Calculated properties

crystal  theory  breaking Hf-F bond distance at the TS [Å]  modulus of the imaginary harmonic frequency of the transition structure on a rigid slab [cm^-1]  net Bader charge on the adsorbate in the activated complex [e]  zero-point energy correction to the forward activation energy [eV]
decomposition of chemisorbed or physisorbed HfNF2 to surface-bound HfNF and F on Hf/N-terminated HfN(100)  rev-vdW-DF2  3.66  98  -1.65  -0.02